First-principles data

[r²SCAN] Cd5OS4 [No. 119]: bulk modulus = 67 GPa
[SCAN+rVV10] Ce3ZnN [No. 123]: density of states within about 0.2 eV of the Fermi level = 1.649 states/eV per atom
[HSE] Sr3ZnO4 [Pm-3m]: theoretical smallest direct gap = 1.332 eV, hole mass (harmonic mean over directions) = 0.924 m_e
[MACE-MPA-0 (machine-learned potential)] TaCu5 [No. 65], keeping the TaRh5 lattice: bulk modulus = 83 GPa
[GGA-PBEsol] Pb2CoTeO6 [No. 148], uniaxial strain ε = +2.4% along [0001]: magnetic moment = 0.3 μB/atom
[r²SCAN] Ba3Mg2Cu2As4 [No. 164]: elastic constant C13 = 28.80 GPa, elastic constant C33 = 95.75 GPa, elastic constant C44 = 37.88 GPa, Poisson's ratio (Hill average) = 0.220, longitudinal speed of sound in a polycrystal = 4.471 km/s, transverse speed of sound in a polycrystal = 2.679 km/s
[vdW-DF2] Hf5TaVC3 [No. 156]: magnetic moment = 0.1 μB/atom
[MGGAC] C4H12CdI2N4Se4 [Fdd2]: theoretical smallest direct gap = 2.686 eV